First-principles data

When C10H8Cl2AgI2N2 (space group P-1) ((001) biaxial strain, ε = -3.6%) is calculated with rVV10, the density of states within about 0.4 eV of the Fermi energy is 0.122 states/eV per atom, the strain energy is 3.513 meV/atom and the average in-plane stress (tensile positive) is -1.280 GPa.
When HfZr2VN4 (space group C2) (without spin polarization) is calculated with HSE06, the density of states within about 0.4 eV of the Fermi energy is 0.273 states/eV per atom and the ΔE with respect to the FM-initialized state is 1142 meV per V atom.